Calculated properties

Task: estimate the r2SCAN+U result for K2MnV2O7 (P-42_1m, No. 113).
Answer: one-dimensional r.m.s. amplitude of vibration of potassium atoms at 298 K 0.156 Å, one-dimensional r.m.s. amplitude of vibration of manganese atoms at 298 K 0.120 Å, one-dimensional r.m.s. amplitude of vibration of vanadium atoms at 298 K 0.106 Å and one-dimensional r.m.s. amplitude of vibration of oxygen atoms at 298 K 0.146 Å

Task: estimate the HSE06 + spin-orbit coupling result for electrons as charge carriers in ordered InAs0.5P0.5 (I-42d, No. 122).
Answer: thermopower at 600 K for a doping level of 1e+18 cm⁻³ -234 μV K⁻¹ and thermopower at 600 K for a doping level of 1e+19 cm⁻³ -89 μV K⁻¹

Task: estimate the HSE06 + spin-orbit coupling result for Bi2AsS2 (C2/m, No. 12).
Answer: relaxation-time-normalized electrical conductivity of the undoped crystal at 300 K 0.14 ×10¹⁸ per Ω m s, relaxation-time-normalized electrical conductivity of the undoped crystal at 600 K 1.1 ×10¹⁸ per Ω m s and relaxation-time-normalized electrical conductivity of the undoped crystal at 900 K 2.8 ×10¹⁸ per Ω m s

Q: What does r2SCAN give for orthorhombic LiGaS2 (calculated at 600 K)?
A: The median MFP of heat-carrying phonons is 44 nm, the v_median of heat-carrying phonons is 2.5 km/s and the median relaxation time of heat-carrying phonons is 16 ps.